Calculated properties

Q: What does PBE+D3 give for Bi8Te5Se (space group P2/m) (remark: doubtful: it includes the strain energy of another functional's geometry)?
A: The mixing energy relative to Bi4Te3 and Bi4Se3 in the R-3m structure is 0.307 meV atom⁻¹.